First-principles data

Within GGA-PBEsol, orthorhombic HfSiGe₂O₈ (space group Cmm2) is found to have a hole effective mass m_h* harmonically averaged over directions of 1.605 m_e, a Voigt–Reuss–Hill shear modulus of 130.5 GPa, a modulus of elasticity (Hill average) of 330.8 GPa, a Poisson's ratio ν_H in the Hill approximation of 0.268 and a longitudinal sound speed in the polycrystalline material of 7.788 km/s.
Within GGA-PBEsol, rhombohedral Rb₂AuF (space group R3̄m) is found to have a hole effective mass m_h* harmonically averaged over directions of 1.909 m_e, a Voigt–Reuss–Hill shear modulus of 7.71 GPa, a modulus of elasticity (Hill average) of 20.26 GPa, a C11 of 24.17 GPa and a C12 of 11.71 GPa.